* ZnAl3 (I4/mmm): SevenNet-0 (machine-learned potential) elastic modulus C44 9.54 GPa, polycrystalline Poisson's ratio ν (Hill average) 0.418, polycrystalline longitudinal sound velocity 4.675 km/s, speed of sound (shear waves, polycrystal) 1.758 km/s, Θ_D (elastic) 234.2 K